Computed values

Al$_4$B$_4$P$_5$N$_3$ (Imm2) / r²SCAN (remark: doubtful: it includes the strain energy of another functional's geometry) / energy relative to the composition-weighted average of AlBN$_2$ and AlBP$_2$ in their Imm2 forms 139.5 meV/atom